Computed values

- single interstitial Mg atom in a-Si3N4, mean over cells' lowest sites: r²SCAN+rVV10 on r²SCAN geometries (remark: not checked against measurements; a learned potential made the glass; the guest binds to a flaw of the glass in some cells; a charge between them is left out, as it didn't stay on the guest) (0/2+) transition level above the valence band 1.30 eV
- rutile SnO2 in P42/mnm, interstitial Mo: HSE06 (remark: a lower state may be missing; less sure for a partly filled d or f shell; an unsure finite-size correction; the host's gap may be too narrow; the guest may have taken a host atom's site; this method missed its lab check) (5+/6+) transition level above the valence band 0.31 eV, (5+/6+) transition level below the conduction band 2.55 eV